alpha-alumina, nearest-neighbor La_Al–Ga_Al pair, charge +1, spin 1/2, about C1 symmetry, nucleus: Al with 6 O at 1.85 to 1.98 Å, 1.87 Å from the atom with the most spin; DD-PBE0 on HSE06 geometries (remark: the isotropic part lacks core polarization); isotropic component of the aluminum-27 hyperfine interaction -14.8 MHz; ²⁷Al dipolar hyperfine coupling b (A_∥ = a_iso + 2b) 0.82 MHz